Simulation summary

hybrid DFT (HSE06) predicts that the (110) surface of lanthanum orthoniobate (LaNbO4) [Cmc21] (7.6-Å-thick slab) has a mean distance to the nearest neighbour of 1.966 Å, a distance between the film's outermost nuclei of 7.069 Å and a shortest distance between two atoms of 1.789 Å.

hybrid DFT (HSE06) predicts that the (010) surface of ZnCaSrP2 [Cmc21] (8.0-Å-thick slab) has a mean distance to the nearest neighbour of 2.632 Å, a distance between the film's outermost nuclei of 6.168 Å and a shortest distance between two atoms of 2.377 Å.

hybrid DFT (HSE06) predicts that the (001) surface of GaHg2CsTe4 [I222] (14.1-Å-thick slab) has a mean distance to the nearest neighbour of 2.811 Å, a distance between the film's outermost nuclei of 13.26 Å and a shortest distance between two atoms of 2.639 Å.

DFT (PBEsol) predicts that a (100)-oriented slab of Ni6Sc2Si (around 8 Å in thickness, indices relative to the ordered structure's axes, outermost Ni exchanged for Co) has a mean distance to the nearest neighbour of 2.345 Å, a height between the outermost atoms of 6.580 Å and a distance from a replaced site to the nearest atom of the rest of the film of 2.232 Å.

DFT (r2SCAN) gives the (001) surface of Cu5Au6 [Immm] (11.8-Å-thick slab) a mean distance to the nearest neighbour of 2.620 Å, a distance between the film's outermost nuclei of 10.40 Å and a shortest distance between two atoms of 2.587 Å.

DFT (r2SCAN) predicts that the (110) surface of YSr4Te5 [I4/m] (14.5-Å-thick slab) has a mean distance to the nearest neighbour of 3.181 Å, a distance between the film's outermost nuclei of 13.11 Å and a shortest distance between two atoms of 3.113 Å.

r²SCAN+D3(BJ) gives a nanosheet of InGeTe3 [P-31m] (4L) a mean distance to the nearest neighbour of 2.628 Å, a height between the outermost atoms of 25.31 Å and a mean spacing of the layers of 7.171 Å.

hybrid DFT (HSE06) gives the (10-10) surface of AgScSe2 [P-3m1] (10.0-Å-thick slab) a mean distance to the nearest neighbour of 2.697 Å, a distance between the film's outermost nuclei of 8.892 Å and a shortest distance between two atoms of 2.614 Å.

DFT (PBEsol) predicts that the (010) surface of GdSeO3Cl [Pnma] (7.0-Å-thick slab) has a mean distance to the nearest neighbour of 1.966 Å, a distance between the film's outermost nuclei of 6.030 Å and a shortest distance between two atoms of 1.697 Å.

hybrid DFT (HSE06) predicts that the (11-20) surface of BiKSTe [R3m] (4.3-Å-thick slab) has a mean distance to the nearest neighbour of 2.754 Å, a distance between the film's outermost nuclei of 2.498 Å and a shortest distance between two atoms of 2.518 Å.

DFT (r2SCAN) predicts that the (110) surface of IrGe2 [Fm-3m] (16.7 Å film) has a mean distance to the nearest neighbour of 2.527 Å, a distance between the film's outermost nuclei of 14.49 Å and a shortest distance between two atoms of 2.501 Å.

DFT (r2SCAN) gives the (110) surface of TiAuCuIn [F-43m] (4.5 Å film) a mean distance to the nearest neighbour of 2.659 Å, a distance between the film's outermost nuclei of 2.706 Å and a shortest distance between two atoms of 2.548 Å.

DFT (r2SCAN) gives the (11-20) surface of cobalt monoaluminide (CoAl) [P3m1] (6.7-Å-thick slab) a mean distance to the nearest neighbour of 2.402 Å, a distance between the film's outermost nuclei of 5.703 Å and a shortest distance between two atoms of 2.329 Å.

DFT (PBEsol) gives the (100) surface of Co3Ti [I4/mmm] (3.6-Å-thick slab) a mean distance to the nearest neighbour of 2.316 Å, a distance between the film's outermost nuclei of 2.302 Å and a shortest distance between two atoms of 2.298 Å.

DFT (r2SCAN) gives the (100) surface of CuKFCl2 [I4/mcm] (10.5-Å-thick slab) a mean distance to the nearest neighbour of 2.292 Å, a distance between the film's outermost nuclei of 10.23 Å and a shortest distance between two atoms of 1.940 Å.

DFT (r2SCAN) predicts that the (001) surface of Ga4Au2Sr3 [C2/m] (16.9-Å-thick slab) has a mean distance to the nearest neighbour of 2.810 Å, a distance between the film's outermost nuclei of 14.83 Å and a shortest distance between two atoms of 2.453 Å.